{"compound": "tetragonal AlO₆Ta₂(1 0 0)", "space_group": "No. 136", "system": "9.3 Å thick film", "method": "r²SCAN", "conduction band minimum below the vacuum level [eV]": 4.00}
{"compound": "orthorhombic SSeZr", "space_group": "No. 31", "system": "ultrathin sheet, 3 monolayers", "method": "HSE06+D3", "remark": "doubtful", "conduction band minimum below the vacuum level [eV]": 5.04}
{"compound": "Pb3S2Se", "space_group": "C2/c", "system": "(010) surface, 12.7 Å film", "method": "r²SCAN", "conduction band minimum below the vacuum level [eV]": 3.41}
{"compound": "triclinic Br₆Li₂MnTl(1 0 0)", "space_group": "No. 2", "system": "20.8 Å thick film", "method": "HSEsol", "remark": "doubtful: the cells may differ in a second way, such as a distortion that only some of them made, so their differences needn't come from the stated change", "conduction band minimum below the vacuum level [eV]": 6.16}